First-principles data

alpha-cobalt by PBE → a 2.489 Å, c-axis length 4.026 Å, density ρ 9.064 g/cm^3, mean nearest-neighbor separation 2.473 Å; vs experiment: a = 2.51, c = 4.09 Å (hcp, 298 K), density = 8.9 g/cm³ (α, hcp, 293 K)
Ge1 S1 Se1, sheet by PBE → mean nearest-neighbor separation 2.483 Å, z_max − z_min of the atomic positions 3.080 Å, a 3.545 Å, b 6.109 Å, average nearest-neighbor distance at the 6-coordinate Ge site 2.507 Å
Al5 Cu1 Mo1 W1 (P4/mmm), +1.6% biaxial strain in the (001) plane by LDA (remark: doubtful) → density of states within about 0.2 eV of the Fermi energy 0.126 states/eV per atom
sphalerite zinc telluride, +2.4% biaxial strain in the (001) plane, other dimensions held by PBE+D3(BJ) → min. optical phonon freq. at Γ (imag. as negative) 182.3 cm-1
Bi2 Ga1 Sb1 Te6 (Cm), -0.75% biaxial strain in the (100) plane by r²SCAN+rVV10 (remark: doubtful) → density of states within about 0.2 eV of the Fermi energy 0.114 states/eV per atom
I6 Li2 Pd1 (I4/mmm) by r2SCAN → density ρ 4.481 g/cm^3, mean nearest-neighbor separation 2.958 Å, a 8.646 Å, c-axis length 8.742 Å, average nearest-neighbor distance at the 8-coordinate Li site 3.780 Å
Se8 Sn1 Ta1 Ti2 (P2/m), at 2 GPa by PBE+D3(BJ) → average volume per atom 21.4 Å³ per atom
HfGe3O8 (Immm) by PBE → average volume per atom 10.6 Å³ per atom